{"formula": "4H-SiC", "sg": "P63mc", "case": "Nb on C's site, 4H polytype, quasi-cubic (k) C site, charge +1, Nb relaxed off the site, no free-carrier scattering, 1e20 defects/cm³", "xc": "HSE06 (partly with r²SCAN force constants) + T-matrix and Boltzmann transport", "remark": "the same calculation in r2SCAN missed its lab check on dopants that give free carriers; from a small supercell, whose images affect the defect strongly", "mean inverse phonon lifetime at 2 THz from the defect mass difference alone [ns⁻¹]": 0.72, "mean inverse phonon lifetime at 3 THz from the defect mass difference alone [ns⁻¹]": 5.1, "mean inverse phonon lifetime at 4 THz from the defect mass difference alone [ns⁻¹]": 28, "mean inverse phonon lifetime at 6 THz from the defect mass difference alone [ns⁻¹]": 350, "mean inverse phonon lifetime at 8 THz from the defect mass difference alone [ns⁻¹]": 95, "mean inverse phonon lifetime at 12 THz from the defect mass difference alone [ns⁻¹]": 70}